Computed values

bare Cu(111), surface Cu atom (bonded to 9 Cu, and to N of the adsorbate; level with the adsorbate-free surface's top heavy atom; one of 3 alike) beside reacted NF3 (split into FN (on Cu) and 2 × F (on Cu)), coverage 1.14 per nm²
functional: RPBE ΔSCF on r2SCAN+rVV10 geometries
remark: its lab check passed, but had no case like this; other products may be lower
core-level Cu 2p3/2 binding energy (from the Fermi level, calibrated to one measured line): 932.72 eV
core-level Cu 2p3/2 binding-energy shift (relative to the substrate's own line): -0.09 eV